Simulation summary

G0W0@r²SCAN (with r²SCAN's spin-orbit coupling added) predicts that trigonal SnS<sub>2</sub>O<sub>7</sub> (P3) has a calculated least direct gap by G0W0 with spin-orbit coupling of 6.47 eV and a calculated excess of the least direct gap over the band gap by G0W0 with spin-orbit coupling of 0.03 eV.

G0W0@r²SCAN (with r²SCAN's spin-orbit coupling added) predicts that tetragonal silver magnesium indium telluride AgMg<sub>2</sub>InTe<sub>4</sub> (I-42m) has a calculated least direct gap by G0W0 with spin-orbit coupling of 2.17 eV and a calculated excess of the least direct gap over the band gap by G0W0 with spin-orbit coupling of 0.00 eV.

G0W0@r²SCAN (with r²SCAN's spin-orbit coupling added) gives orthorhombic HgSO<sub>4</sub> (Pmn2<sub>1</sub>) a calculated least direct gap by G0W0 with spin-orbit coupling of 4.43 eV and a calculated excess of the least direct gap over the band gap by G0W0 with spin-orbit coupling of 0.55 eV.

G0W0@r²SCAN (with r²SCAN's spin-orbit coupling added) gives monoclinic Cd<sub>2</sub>S<sub>2</sub>O<sub>7</sub> (Pm) a calculated least direct gap by G0W0 with spin-orbit coupling of 6.05 eV and a calculated excess of the least direct gap over the band gap by G0W0 with spin-orbit coupling of 0.40 eV.

G0W0@r²SCAN (with r²SCAN's spin-orbit coupling added) gives rhombohedral magnesium mercury chloride Mg<sub>4</sub>HgCl<sub>10</sub> (R-3m) a calculated least direct gap by G0W0 with spin-orbit coupling of 4.66 eV and a calculated excess of the least direct gap over the band gap by G0W0 with spin-orbit coupling of 0.00 eV.

G0W0@r²SCAN (with r²SCAN's spin-orbit coupling added) predicts that BiB3O6 (R-3) has a calculated least direct gap by G0W0 with spin-orbit coupling of 6.32 eV and a calculated excess of the least direct gap over the band gap by G0W0 with spin-orbit coupling of 0.08 eV.